First-principles data

Formula & Space group & System & Functional & Remark & Result \\
\hline
InGaZnO$_{4}$ (R3m) containing 3.1×10²¹ cm⁻³ of B_In defects (25% of In sites) & - & crystal with Ga and Zn in separate layers, periodic array of neutral dopants, at the undoped r2SCAN lattice, a competing form, site symmetry 3m & DFT (r2SCAN) & not checked against measurements & energy relative to the preferred form with site symmetry m 0.58 eV; mean nearest-neighbor distance of B 2.176 Å; shortest nearest-neighbor distance of B 1.424 Å; longest nearest-neighbor distance of B 2.929 Å; displacement of B from the lattice site 0.98 Å \\
Al + Bi system (two neutral atoms in free space) & - & lowest electronic state found, relative to the separate atoms & scalar-relativistic r²SCAN & not checked against measurements; lacks spin-orbit coupling, which matters here & interaction energy (1.6 Å apart) 11.35 eV; interaction energy (1.8 Å apart) 4.175 eV; interaction energy (2 Å apart) 0.832 eV; interaction energy (2.2 Å apart) -0.815 eV; interaction energy (2.4 Å apart) -1.569 eV \\
the gas-phase dissociative electron attachment e⁻ + Zr(SiH3)4 → Zr(SiH3)3⁻ + SiH3 & - & - & PBE0-D3(BJ)//ωB97X-D3(BJ) & not checked against measurements & thermochemical threshold energy at 0 K 0.23 eV \\
am-SiO$_{2}$ with a surface OH concentration of 4.1 per nm² & - & C atom (in a molecule with no bond to the surface; bonded to H, 2 C and Mo; one of 12 alike) of intact adsorbed Mo(C6H6)2, coverage 0.69 per nm² & r²SCAN ΔSCF on r²SCAN+rVV10 geometries & not checked against measurements; one small patch, and a learned potential made the glass; the surface is metastable, as it has a lower form & core-level C 1s binding-energy shift (relative to C bonded to H, 2 C and Mo in gaseous Mo(C6H6)2) 0.12 eV; initial-state part of the C 1s shift (relative to C bonded to H, 2 C and Mo in gaseous Mo(C6H6)2) 0.70 eV; final-state (screening) part of the C 1s shift (relative to C bonded to H, 2 C and Mo in gaseous Mo(C6H6)2) -0.58 eV \\
amorphous InGaZnO4 & - & Zn atom (neighbours O at 1.98, 1.99, 1.99 and 2.05 Å; nearest metal Zn at 3.00 Å; 2.2 Å from the defect) at an O vacancy (charge +2; the missing O was bonded to 1 In, 1 Ga and 2 Zn; nearest metals Ga at 2.0 Å, Zn at 2.1 Å, Zn at 2.2 Å, In at 2.4 Å and Ga at 3.5 Å) & HSE06 on r²SCAN geometries & such values missed their lab check; a learned potential made the glass & quadrupole coupling C_Q of ⁶⁷Zn 22.6 MHz; field-gradient asymmetry η 0.71 \\
bare W(110) & - & Cl atom (in Cl4Mo; bonded to Mo, and to W of the surface; one of 2 alike) of the adsorbed product of the step MoCl5 → MoCl4* + Cl*, coverage 0.88 per nm² & PBEsol ΔSCF on r²SCAN+rVV10 geometries & its lab check passed, but had no case like this; the product may have lower forms & core-level Cl 2p3/2 binding energy (from the Fermi level, calibrated to one measured line) 198.99 eV \\
amorphous HfO$_{2}$ surface with an initial OH density of 6.7 nm⁻², after uptake of 0.8 HF nm⁻² & - & 1.20 nm² cell & r²SCAN+rVV10 & a rebuilt layer, which a real surface needn't reach; one patch of a glass that a learned potential made & highest occupied level of the slab (relative to vacuum) -5.66 eV; lowest unoccupied level of the slab (relative to vacuum) -1.31 eV \\
SiC & P63mc & Ga on Si's site at the stacking fault (4,1) on (0001), 4H polytype, Zhdanov numbers counted towards the Si face, charge -1, relative to its hexagonal site in the bulk on the polar fault's lower-energy side & r²SCAN (VASP) & not checked against measurements; uncertain by about 0.005 eV from the potential step across the fault & site energy (0.3 Å from the fault's middle towards the cation face, in cubic stacking) 0.018 eV; site energy (2.2 Å from the fault's middle towards the anion face, in cubic stacking) 0.085 eV; site energy (2.8 Å from the fault's middle towards the cation face, in hexagonal stacking) -0.063 eV; site energy (4.7 Å from the fault's middle towards the anion face, in cubic stacking) 0.131 eV; site energy (9.8 Å from the fault's middle towards the anion face, in cubic stacking) 0.125 eV \\
gas-phase reaction Hf(CH3O)(MeCp)2(CH3) + cyclo[NHSiH2NHSiH2] → Hf(cyclo[NSiH2NHSiH2])(CH3O)(MeCp)(CH3) + MeCpH & - & second reactant: a molecular model of a silazane ring of two Si; surface modeled: silicon nitride; MeCpH: 1-methylcyclopentadiene & ωB97M-V//ωB97X-D3(BJ) & - & Eckart tunneling factor at the highest transition state (100 °C) 4.2; Eckart tunneling factor at the highest transition state (200 °C) 2.3; Eckart tunneling factor at the highest transition state (300 °C) 1.7; Eckart tunneling factor at the highest transition state (400 °C) 1.5 \\
H-transfer step from adsorbed AlH$_{3}$ to the Cu(111) surface, AlH$_{3}$* → AlH$_{2}$* + H* & - & - & optB88-vdW//rev-vdW-DF2 & this method puts whole depositions too far uphill & reaction energy (each species adsorbed separately) -0.02 eV \\
cobalt disilicide (CoSi$_{2}$) & Fm$\bar{3}$m & fluorite-type structure, under a constant hydrostatic tension of 2 GPa, in tension along [100], other stresses relaxed, stress and strain counted from the hydrostatic state & DFT-PBEsol & past the first instability in r2SCAN & true tensile stress (at 15% tensile strain) 15.4 GPa; true tensile stress (at 17.5% tensile strain) 17.5 GPa; true tensile stress (at 20% tensile strain) 19.8 GPa; true tensile stress (at 22.5% tensile strain) 22.6 GPa; true tensile stress (at 25% tensile strain) 25.2 GPa; true tensile stress (at 27.5% tensile strain) 27.7 GPa \\
the reaction Ti(CH3NCH2)(N(CH3)2)Cl2* → Ti(N(CH3)2)Cl2* + CH3NCH2* on N/Ti-terminated TiN(100) & - & - & r²SCAN+rVV10//rev-vdW-DF2 & the same calculation in rev-vdW-DF2 missed its lab check; the top lies below the separated reactants or products & activation barrier from the adsorbed reactant 1.26 eV \\
C$_{2}$H$_{6}$* on Ir(111) & - & - & detailed balance with unit sticking on rev-vdW-DF2 & this method missed its lab check on binding energies & log10 of the desorption rate constant in s⁻¹ (200 °C) 11.6; log10 of the desorption rate constant in s⁻¹ (300 °C) 11.9; log10 of the desorption rate constant in s⁻¹ (400 °C) 12.2 \\
β-Si$_{3}$N$_{4}$(0001) functionalized with NH$_{2}$ at 6.0/nm² and NH at 6.0/nm² & - & band of the bend of NH bonded to two Si (the higher in wavenumber of 2 such; 2 modes per cell) at the reacting site after the step N-H* + SiMe2(NMe2)2 → N-SiMe(NMe2)2* + CH4, 1.5 nm² cell & DFT-PBEsol & not checked against measurements; the product may have lower forms & infrared intensity (per cell, field normal to the surface) 130 km/mol \\
MoO$_{2}$Br$_{2}$···Si(OSiH$_{3}$)$_{3}$ reactant complex on the gas-phase pathway to MoO$_{2}$Br + SiBr(OSiH$_{3}$)$_{3}$ & - & doublet; second reactant: a molecular model of an E′ centre, which is a threefold Si with an unpaired electron; surface modeled: silica & ωB97X-D3(BJ) & - & Mo-Br distance (bond that the reaction breaks) 2.41 Å; Mo-Br Mayer bond order (bond that the reaction breaks) 1.05; Si-Br distance (bond that the reaction forms) 4.09 Å; Si-Br Mayer bond order (bond that the reaction forms) 0.00 \\
one Zn atom on a free-standing trigonal-prismatic (1H) WSe$_{2}$ monolayer missing one Se atom from its upper face & - & - & r²SCAN+rVV10 & not checked against measurements; a trap on the path costs more to leave & barrier to pass through the sheet from where it lands (from above) 3.49 eV; barrier to pass through the sheet from where it lands (from below) 3.37 eV \\